First-principles data

clean W(110), reaction [C8H20NSi]* + HfCl4 → Cl* + [C8H20NSi]HfCl3* at a full inhibitor layer of (tert-butyl)(dimethylamino)dimethylsilane (bound by SiMe2(tBu)(NMe2) → SiC8H20N* + ½ H2; 2.0 per nm²), in-plane cell area 1.48 nm², pressure of the gas 10 Pa; transition-state theory on rev-vdW-DF2//r2SCAN+rVV10 (remark: not checked against measurements; an unconfirmed saddle; the product can fall back, so it assumes a further step that takes 1 s; with estimated vibrations); log10 of the net rate per site in s⁻¹ at 150 °C, for this reaction in the absence of competing ones -21.5; log10 of the net rate per site in s⁻¹ at 250 °C, for this reaction in the absence of competing ones -20.0; log10 of the net rate per site in s⁻¹ at 350 °C, for this reaction in the absence of competing ones -19.0
amorphous SiO2 with 4.1 OH per nm², reaction O-H* + Ru(tmm)(CO)3 → O-Ru(CO)3(tmm·H)* (Ru(tmm)(CO)3 = tricarbonyl(trimethylenemethane)ruthenium) at a full inhibitor layer of benzoic acid (bound by PhCOOH + OH* → C7H5O2* + H2O; 3.4 per nm²), 1.45 nm² cell, gas at 10 Pa; transition-state theory on r2SCAN+rVV10 (remark: not checked against measurements; from a constrained structure, not a true saddle; one patch of a glass that a learned potential made; other bonds change too; the final products' energy is unknown; the slab has a lower form; with estimated vibrations); log10 of the net rate per site in s⁻¹ at 150 °C, for this reaction in the absence of competing ones -31.2; log10 of the net rate per site in s⁻¹ at 250 °C, for this reaction in the absence of competing ones -25.5; log10 of the net rate per site in s⁻¹ at 350 °C, for this reaction in the absence of competing ones -21.7
amorphous HfO2 with 6.7 OH per nm², reaction O-H* + HfCl4 → O-HfCl3* + HCl at a full inhibitor layer of 1,2-ethanedithiol (bound by ethanedithiol + OH* → C2H5S2* + H2O; 3.3 per nm²), less one molecule per cell,, 1.19 nm² cell, gas at 10 Pa; transition-state theory on ωB97M-V//r2SCAN+rVV10 (remark: not checked against measurements; an unconfirmed saddle; one patch of a glass that a learned potential made; with estimated vibrations); log10 of the net rate per site in s⁻¹ at 150 °C, for this reaction in the absence of competing ones -0.3; log10 of the net rate per site in s⁻¹ at 250 °C, for this reaction in the absence of competing ones 2.3; log10 of the net rate per site in s⁻¹ at 350 °C, for this reaction in the absence of competing ones 3.0
H-passivated Ge(100)-2×1 with each dimer atom bonded to one H, reaction Ge-H* + Ru(tmm)(CO)3 → Ge-Ru(CO)3(tmm·H)* (Ru(tmm)(CO)3 = tricarbonyl(trimethylenemethane)ruthenium), in-plane cell area 1.28 nm², pressure of the gas 10 Pa; transition-state theory on optB88-vdW//r2SCAN+rVV10 (remark: r2SCAN+rVV10 missed its lab check on sticking probabilities); log10 of the net rate per site in s⁻¹ at 150 °C, for this reaction in the absence of competing ones -8.9; log10 of the net rate per site in s⁻¹ at 250 °C, for this reaction in the absence of competing ones -7.1; log10 of the net rate per site in s⁻¹ at 350 °C, for this reaction in the absence of competing ones -5.8; log10 of the net rate per site in s⁻¹ at 450 °C, for this reaction in the absence of competing ones -6.2
bare Cu(100), reaction MoCl5 → MoCl4* + Cl* at a full inhibitor layer of butanethiol (bound by BuSH → C4H9S* + ½ H2; 5.9 per nm²), 1.01 nm² cell, gas at 10 Pa; transition-state theory on rev-vdW-DF2//r2SCAN+rVV10 (remark: not checked against measurements; a product has no bond to the surface, and might desorb; an unconfirmed saddle; each molecule is taken to wait as the bound ion; the adsorbed precursor is ionized, so this holds only at about one per cell; the product can fall back, so it assumes a further step that takes 1 s; with estimated vibrations); log10 of the net rate per site in s⁻¹ at 250 °C, for this reaction in the absence of competing ones -12.1; log10 of the net rate per site in s⁻¹ at 400 °C, for this reaction in the absence of competing ones -11.1; log10 of the net rate per site in s⁻¹ at 550 °C, for this reaction in the absence of competing ones -11.4
bare TiN(100), reaction [C4H4N]* + MoO2Cl2 → Cl* + [C4H4N]MoO2Cl* at a full inhibitor layer of pyrrole (bound by pyrrole → C4H4N* + ½ H2; 3.9 per nm²), less one molecule per cell,, 1.78 nm² cell, gas at 10 Pa; transition-state theory on rev-vdW-DF2//r2SCAN+rVV10 (remark: not checked against measurements; from a constrained structure, not a true saddle; in the adsorbed product the ligand only bridges to the surface; no saddle was found; the product can fall back, so it assumes a further step that takes 1 s; with estimated vibrations); log10 of the net rate per site in s⁻¹ at 250 °C, for this reaction in the absence of competing ones 0.5; log10 of the net rate per site in s⁻¹ at 400 °C, for this reaction in the absence of competing ones 0.4; log10 of the net rate per site in s⁻¹ at 550 °C, for this reaction in the absence of competing ones 0.3
clean Ru(0001), reaction Hf(NMe2)4 → C8H23HfN4* + H* (by C-H scission; Hf(NMe2)4 = tetrakis(dimethylamido)hafnium) at a full inhibitor layer of 1-hexene (bound by BuCHCH2 → C6H11* + ½ H2; 4.4 per nm²), less one molecule per cell,, in-plane cell area 1.57 nm², pressure of the gas 10 Pa; transition-state theory on r2SCAN+rVV10 (remark: not checked against measurements; assumes that the H is carried off; with estimated vibrations); log10 of the net rate per site in s⁻¹ at 150 °C, for this reaction in the absence of competing ones -6.6; log10 of the net rate per site in s⁻¹ at 250 °C, for this reaction in the absence of competing ones -6.6; log10 of the net rate per site in s⁻¹ at 350 °C, for this reaction in the absence of competing ones -6.6
amorphous Si3N4 with 4.3 NH2 and 4.3 NH per nm², reaction N-H* + Rh(acac)3 → N-Rh(acac)2* + Hacac (Rh(acac)3 = tris(acetylacetonato)rhodium), 2.33 nm² cell, gas at 10 Pa; transition-state theory on rev-vdW-DF2//r2SCAN+rVV10 (remark: this method missed its lab check on sticking probabilities; a lower path may exist; its edge-sharing tetrahedra may be unusually reactive; one patch of a glass that a learned potential made; the slab has a lower form); log10 of the net rate per site in s⁻¹ at 150 °C, for this reaction in the absence of competing ones -11.7; log10 of the net rate per site in s⁻¹ at 250 °C, for this reaction in the absence of competing ones -10.1; log10 of the net rate per site in s⁻¹ at 350 °C, for this reaction in the absence of competing ones -9.0; log10 of the net rate per site in s⁻¹ at 450 °C, for this reaction in the absence of competing ones -8.1
bare Mo(110), reaction Mo(CO)6 → Mo(CO)5* + CO* at a full inhibitor layer of pyridine (bound by pyridine → C5H4N* + ½ H2; 4.6 per nm²), less one molecule per cell,, 1.54 nm² cell, gas at 10 Pa; transition-state theory on r2SCAN+rVV10 (remark: not checked against measurements; from a constrained structure, not a true saddle; the rate leaves out the wait in a deeper state, so may be far too fast; the top may be a constrained point on the way into the layer; with estimated vibrations); log10 of the net rate per site in s⁻¹ at 250 °C, for this reaction in the absence of competing ones 2.9; log10 of the net rate per site in s⁻¹ at 350 °C, for this reaction in the absence of competing ones 1.9